Computed values

Q: What does transition-state theory on RPBE-D3(0) on r2SCAN+rVV10 geometries give for an isolated Ne atom on a suspended pristine bilayer of hexagonal SiO2 (remark: not checked against measurements; rough, by a factor of ten or more; no tunnelling)?
A: The base-10 logarithm of the membrane-crossing rate per opening in s⁻¹ from the gas phase at 1 bar and 25 °C is 0.7 and the base-10 logarithm of the membrane-crossing rate per opening in s⁻¹ from the gas phase at 1 bar and 400 °C is 4.0.

Q: What does transition-state theory on RPBE-D3(0) on r2SCAN+rVV10 geometries give for one N2 molecule on free-standing monolayer h-BN with a triangular nine-atom hole (six B and three N) whose 9 rim atoms each carry one H (remark: not checked against measurements; a lower path may be missing; rough, by a factor of ten or more; no tunnelling)?
A: The base-10 logarithm of the membrane-crossing rate per opening in s⁻¹ from the gas phase at 1 bar and 25 °C is 6.0 and the base-10 logarithm of the membrane-crossing rate per opening in s⁻¹ from the gas phase at 1 bar and 400 °C is 6.6.

Task: estimate the transition-state theory on r2SCAN+rVV10 result for one Ne atom on free-standing monolayer h-BN with a divacancy (remark: not checked against measurements; bonds of the sheet break open; rough, by a factor of ten or more; no tunnelling).
Answer: base-10 logarithm of the membrane-crossing rate per opening in s⁻¹ from the gas phase at 1 bar and 25 °C -40.2, log10 of the pre-exponential term of the membrane-crossing rate in s⁻¹ per pore, from feed gas at 1 bar and 25 °C 6.0, base-10 logarithm of the membrane-crossing rate per opening in s⁻¹ from the gas phase at 1 bar and 400 °C -14.2 and log10 of the pre-exponential term of the membrane-crossing rate in s⁻¹ per pore, from feed gas at 1 bar and 400 °C 6.2

Task: estimate the transition-state theory on rev-vdW-DF2 on r2SCAN+rVV10 geometries result for a single HCl molecule on freestanding graphene with a pore formed by removing two fused rings (ten carbons) and capping each of the 8 edge atoms with one H (remark: not checked against measurements; rough, by a factor of ten or more; no tunnelling).
Answer: base-10 logarithm of the membrane-crossing rate per opening in s⁻¹ from the gas phase at 1 bar and 25 °C 2.8 and base-10 logarithm of the membrane-crossing rate per opening in s⁻¹ from the gas phase at 1 bar and 400 °C 4.5

Task: estimate the transition-state theory on HSE06-D3(BJ) on r2SCAN+rVV10 geometries result for one H2 molecule on a suspended pristine bilayer of hexagonal SiO2 (remark: not checked against measurements; rough, by a factor of ten or more; no tunnelling).
Answer: base-10 logarithm of the membrane-crossing rate per opening in s⁻¹ from the gas phase at 1 bar and 25 °C 4.1 and base-10 logarithm of the membrane-crossing rate per opening in s⁻¹ from the gas phase at 1 bar and 400 °C 6.6

Task: estimate the transition-state theory on rev-vdW-DF2 on r2SCAN+rVV10 geometries result for one Cl atom on free-standing pristine monolayer h-BN (remark: not checked against measurements; bonds of the sheet break open; the atom probably desorbs more easily than it passes; rough, by a factor of ten or more; no tunnelling).
Answer: log10 of the rate constant in s⁻¹ for crossing the barrier through the sheet from the landing site at 25 °C -141.0 and log10 of the rate constant in s⁻¹ for crossing the barrier through the sheet from the landing site at 400 °C -56.2

Q: What does transition-state theory on HSE06-D3(BJ) on r2SCAN+rVV10 geometries give for one Ar atom on free-standing pristine graphene (remark: not checked against measurements; bonds of the sheet break open; rough, by a factor of ten or more; no tunnelling)?
A: The base-10 logarithm of the membrane-crossing rate per opening in s⁻¹ from the gas phase at 1 bar and 25 °C is -326.3 and the base-10 logarithm of the membrane-crossing rate per opening in s⁻¹ from the gas phase at 1 bar and 400 °C is -141.4.

Task: estimate the transition-state theory on RPBE-D3(0) on r2SCAN+rVV10 geometries result for a single He atom on freestanding graphene with a pore formed by removing one C₆ ring and replacing the 6 edge atoms with O (remark: not checked against measurements; rough, by a factor of ten or more; no tunnelling).
Answer: base-10 logarithm of the membrane-crossing rate per opening in s⁻¹ from the gas phase at 1 bar and 25 °C 7.6 and base-10 logarithm of the membrane-crossing rate per opening in s⁻¹ from the gas phase at 1 bar and 400 °C 7.8

Task: estimate the transition-state theory on HSE06-D3(BJ) on r2SCAN+rVV10 geometries result for one Ne atom on free-standing monolayer 1H-WSe2 with two Se vacancies, one in each face and as close as they can be (remark: not checked against measurements; bonds of the sheet break open; new bonds form within the sheet; rough, by a factor of ten or more; no tunnelling).
Answer: base-10 logarithm of the membrane-crossing rate per opening in s⁻¹ from the gas phase at 1 bar and 25 °C -73.1 and base-10 logarithm of the membrane-crossing rate per opening in s⁻¹ from the gas phase at 1 bar and 400 °C -28.7

Q: What does transition-state theory on rev-vdW-DF2 on r2SCAN+rVV10 geometries give for one Xe atom on unsupported pristine single-layer graphene (remark: not checked against measurements; bonds of the sheet break open; rough, by a factor of ten or more; no tunnelling)?
A: The base-10 logarithm of the membrane-crossing rate per opening in s⁻¹ from the gas phase at 1 bar and 25 °C is -318.2 and the base-10 logarithm of the membrane-crossing rate per opening in s⁻¹ from the gas phase at 1 bar and 400 °C is -137.9.

Task: estimate the transition-state theory on RPBE-D3(0) on r2SCAN+rVV10 geometries result for one Xe atom on free-standing monolayer h-BN with a four-atom hole (one N and its three neighbours) whose 6 rim atoms are replaced by O (remark: not checked against measurements; rough, by a factor of ten or more; no tunnelling).
Answer: base-10 logarithm of the membrane-crossing rate per opening in s⁻¹ from the gas phase at 1 bar and 25 °C -51.4 and base-10 logarithm of the membrane-crossing rate per opening in s⁻¹ from the gas phase at 1 bar and 400 °C -19.6

Q: What does transition-state theory on r2SCAN+rVV10 give for one Ar atom on free-standing monolayer 1H-WS2 with two S vacancies, one in each face and as close as they can be (remark: not checked against measurements; bonds of the sheet break open; new bonds form within the sheet; an electronic state is unsure; rough, by a factor of ten or more; no tunnelling)?
A: The base-10 logarithm of the membrane-crossing rate per opening in s⁻¹ from the gas phase at 1 bar and 25 °C is -126.2, the log10 of the pre-exponential term of the membrane-crossing rate in s⁻¹ per pore, from feed gas at 1 bar and 25 °C is 5.5, the base-10 logarithm of the membrane-crossing rate per opening in s⁻¹ from the gas phase at 1 bar and 400 °C is -52.6 and the log10 of the pre-exponential term of the membrane-crossing rate in s⁻¹ per pore, from feed gas at 1 bar and 400 °C is 5.7.

Task: estimate the transition-state theory on RPBE-D3(0) on r2SCAN+rVV10 geometries result for one Ne atom on unsupported pristine single-layer graphene (remark: not checked against measurements; bonds of the sheet break open; rough, by a factor of ten or more; no tunnelling).
Answer: base-10 logarithm of the membrane-crossing rate per opening in s⁻¹ from the gas phase at 1 bar and 25 °C -249.3 and base-10 logarithm of the membrane-crossing rate per opening in s⁻¹ from the gas phase at 1 bar and 400 °C -107.1

Task: estimate the transition-state theory on RPBE-D3(0) on r2SCAN+rVV10 geometries result for one bromine atom on defect-free free-standing single-layer hexagonal BN (remark: not checked against measurements; bonds of the sheet break open; the atom probably desorbs more easily than it passes; rough, by a factor of ten or more; no tunnelling).
Answer: log10 of the rate constant in s⁻¹ for crossing the barrier through the sheet from the landing site at 25 °C -153.3 and log10 of the rate constant in s⁻¹ for crossing the barrier through the sheet from the landing site at 400 °C -61.7

Task: estimate the transition-state theory on r2SCAN+rVV10 result for Br/V_C-graphene (one Br atom, single vacancy, free-standing sheet) (remark: not checked against measurements; the atom probably desorbs more easily than it passes; rough, by a factor of ten or more; no tunnelling).
Answer: log10 of the rate constant in s⁻¹ for crossing the barrier through the sheet from the landing site at 25 °C -80.2, log10 of the prefactor for crossing the barrier through the sheet in s⁻¹ (from where it lands, 25 °C) 11.6, log10 of the rate constant in s⁻¹ for crossing the barrier through the sheet from the landing site at 400 °C -29.0 and log10 of the prefactor for crossing the barrier through the sheet in s⁻¹ (from where it lands, 400 °C) 11.7

Q: What does transition-state theory on RPBE-D3(0) on r2SCAN+rVV10 geometries give for one Kr atom on free-standing graphene with a six-atom hole (one ring) whose 6 rim atoms are replaced by O (remark: not checked against measurements; rough, by a factor of ten or more; no tunnelling)?
A: The base-10 logarithm of the membrane-crossing rate per opening in s⁻¹ from the gas phase at 1 bar and 25 °C is -11.3 and the base-10 logarithm of the membrane-crossing rate per opening in s⁻¹ from the gas phase at 1 bar and 400 °C is -1.7.